Calculated properties

[SevenNet-0 (machine-learned potential)] Zr4Al (space group I4/m) (remark: without LO-TO splitting): highest Γ-point phonon frequency = 234 cm⁻¹
[PBEsol] PdSiGe (space group Pmn21) (remark: without LO-TO splitting): highest Γ-point phonon frequency = 380 cm⁻¹
[r2SCAN] Cs2RbIrCl6 (space group Fm-3m): volume = 31.8 Å^3/atom
[vdW-DF3-opt1] Zn3In2Te2 (space group R-3m), on the lattice of Ni3In2Te2: calculated band gap = 0.00 eV